First-principles data

MnSO4 (Cmcm)
functional: LDA
max. atomic spin moment m<sub>s</sub>: 4.315 μ_B
experimental value: ordered moment = 4.8 μB (orthorhombic, for Mn, 4.2 K)

PtNiSi<sub>2</sub> (Pm), Ge<sub>Si</sub> (next to 2 Ni, 4 Pt and 5 Si), 16.7% Ge
functional: PBEsol
density of states N(E) averaged over approximately E<sub>F</sub> ± 0.4 eV: 0.295 states/eV per atom

ordered Sn<sub>1.5</sub>Si<sub>5.5</sub>C (Cm)
functional: MACE-MPA-0 (machine-learned potential)
bulk modulus: 66 GPa

Al<sub>5</sub>InN<sub>6</sub> (C2/m)
functional: LDA
theoretical band gap: 3.2 eV

Ga4TeSe2S (P3m1), P substituting for Se (site 1 of 2), 1 in 8
functional: r2SCAN+D3(BJ)
remark: doubtful
total spin magnetic moment of the cell: 0.335 μ_B
max. atomic spin moment m<sub>s</sub>: 0.044 μ_B

CdMnZnTe<sub>3</sub>(010) (Imm2), 6.6 Å film
functional: LDA
net spin moment: 0.8 Bohr magnetons per atom

VW<sub>2</sub>NbS<sub>8</sub> (Pmm2), As<sub>S</sub> (next to 2 Nb and 1 W), 6.25% As
functional: optB88-vdW
remark: doubtful: the average over energy may be far from the value at the Fermi level itself, and can even change the other way
density of states N(E) averaged over approximately E<sub>F</sub> ± 0.4 eV: 0.502 states/eV per atom

InGaAlAs<sub>3</sub> (Pmm2), neutral Ga<sub>In</sub> (site 2 of 2), 24-atom cell
functional: PBEsol
theoretical maximum bandgap in the neighbourhood of the Fermi energy: 0.516 eV
theoretical energy separation between the highest filled and lowest empty states: 0.516 eV

YFeNiSi2 (I-4m2)
functional: PBEsol
V/N: 14 Å^3/atom

GeC7 (P-43m)
functional: PBEsol
V/N: 7 Å^3/atom

ordered ZrTa<sub>0.5</sub>Nb<sub>0.5</sub>N<sub>2</sub> (Pmm2), Pb<sub>Nb</sub>, 1 in 4
functional: r²SCAN
length of lattice vector a: 3.114 Å
b-axis length: 5.570 Å
unit cell dimension c: 5.372 Å
⟨d⟩ from the doped site to its 6 NNs: 2.440 Å
relative change in volume per atom: 3.078 %

Na2O (Fm-3m), (111) surface, 19.2 Å film
functional: WC
remark: doubtful: it includes the strain energy of another functional's geometry
specific surface energy: 0.4 J/m2

In<sub>2</sub>AlNP<sub>2</sub>(11-20) (P3m1), 5.8 Å film
functional: LDA
remark: doubtful: it includes the strain energy of another functional's geometry
specific surface energy: 0.9 J/m2

TiVSi4 (F222), (110) surface, 8.1 Å film
functional: PBE
mean NN distance: 2.471 Å
separation of the film's two opposite outermost atomic planes: 7.105 Å
smallest interatomic separation: 2.418 Å

VNiSi (F-43m), (110) surface, 7.7 Å film
functional: PBE
max. atomic spin moment m<sub>s</sub>: 0.001 μ_B

beta-quartz GeO<sub>2</sub>
functional: PBEsol
electron band mass: 0.39 m0

ScIn<sub>2</sub>Cu<sub>3</sub>O<sub>6</sub>(010) (C2/m), 9.8 Å film
functional: PW91
ionization potential: 4.5 eV

TiSSe (P3m1), neutral v<sub>Se</sub>, 27-atom cell, from the pure elements
functional: r2SCAN+rVV10
remark: doubtful: it includes the strain energy of another functional's geometry
defect formation energy: 2.1 eV

MnZnS<sub>2</sub> (P4/mmm)
functional: LDA
density of states N(E) averaged over approximately E<sub>F</sub> ± 0.4 eV: 0.438 states/eV per atom
DOS spin polarization near E<sub>F</sub>: -31.36 %
maximum zone-centre vibrational frequency of the computational cell: 317.6 cm^-1
max. atomic spin moment m<sub>s</sub>: 3.510 μ_B
enthalpy of mixing ΔH<sub>mix</sub> from the Fm-3m end members MnS and ZnS: 19.17 meV atom⁻¹

ZnWO<sub>4</sub> (C2/c)
functional: vdW-DF-cx
remark: doubtful: it includes the strain energy of another functional's geometry
ΔE<sub>f</sub>: -2.0 eV atom⁻¹
experimental value: ZnWO4 (P2/c): formation enthalpy = -293 kcal/mol, or -2.12 eV/atom (298 K)

L21 TiRu<sub>2</sub>Al, Li<sub>Ru</sub>, 1 in 16
functional: PBEsol
substitution energy E<sub>sub</sub>: 1.0 eV

K2Zn6O7 (P42/mnm), (110) surface, 7.7 Å film
functional: r²SCAN
electron affinity: 3.2 eV

RbAu(110) (Pm-3m), 17.8 Å film
functional: PBE
ionization potential: 3.5 eV

HfSSe (P-3m1), nanosheet, 1 layer
functional: LDA
cleavage energy E<sub>cl</sub>: 0.2 J/m2

aluminum chloride AlCl3 (C2/m), nanosheet, number of layers: 1
functional: PBE+D3(BJ)
ionization potential: 7.9 eV

SnGe<sub>4</sub>Si(11-20) (P3m1), 4.1 Å film, hydrogen-capped
functional: PBE
ionization potential: 5.0 eV

ZrWSi (P31m), neutral Zr<sub>W</sub>, 27-atom cell
functional: r²SCAN
density of states N(E) averaged over approximately E<sub>F</sub> ± 0.4 eV: 0.726 states/eV per atom

SnGeSb<sub>2</sub>Te<sub>5</sub>(010) (Cm), 12.4 Å film
functional: r²SCAN
electron affinity: 4.0 eV

Mn<sub>2</sub>FeCo (Immm)
functional: PBEsol
density of states N(E) averaged over approximately E<sub>F</sub> ± 0.2 eV: 1.362 states/eV per atom
Fermi velocity averaged over the Fermi surface: 2.288 10⁵ m/s
DOS spin polarization near E<sub>F</sub>: 33.80 %
max. atomic spin moment m<sub>s</sub>: 2.127 μ_B

zincblende Si<sub>0.5</sub>Ge<sub>0.5</sub>(110), 3.9 Å film, hydrogen-capped
functional: LDA
electron affinity: 3.0 eV

SnGe2C (R3m), Si substituting for Ge (next to 3 Ge and 1 Sn), 1 in 14
functional: r²SCAN
remark: doubtful: it includes the strain energy of another functional's geometry
substitution energy E<sub>sub</sub>: 0.0 eV

sinoite (Si<sub>2</sub>N<sub>2</sub>O), C<sub>N</sub>, 1 in 12
functional: PBE
substitution energy E<sub>sub</sub>: 3.5 eV